First-principles data

GAM predicts that AuAg$_{8}$ (I4/mmm) has a density of states within about 0.2 eV of the Fermi level of 0.255 states/eV per atom.
DFT-PBEsol gives AuAgIn (I4mm) a density of states within about 0.2 eV of the Fermi level of 0.284 states/eV per atom and a mean Fermi velocity of 11.70 10⁵ m/s.
rev-vdW-DF2 predicts that the CaPtSi (010) surface (Pnma) (4.3 Å film) has a density of states within about 0.2 eV of the Fermi level of 0.632 states/eV per atom.
hybrid DFT (HSE06) gives Ni$_{3}$GeSi (P-6m2) a density of states within about 0.2 eV of the Fermi level of 0.313 states/eV per atom.
DFT-PBEsol gives the Ag$_{4}$In$_{5}$ (100) surface (C2/m) (5.0 Å film) a density of states within about 0.2 eV of the Fermi level of 0.441 states/eV per atom.
DFT-PBEsol gives the (010) surface of HfZr3NbN5 (Imm2) (4.5 Å film) a density of states within about 0.2 eV of the Fermi level of 0.526 states/eV per atom.
BLYP gives TaV3Ga2C2 (P3m1) a density of states within about 0.2 eV of the Fermi level of 0.573 states/eV per atom.
SG4 gives the Nb$_{5}$Cu (101) surface (P4/mmm) (12.4 Å film) a density of states within about 0.2 eV of the Fermi level of 1.030 states/eV per atom.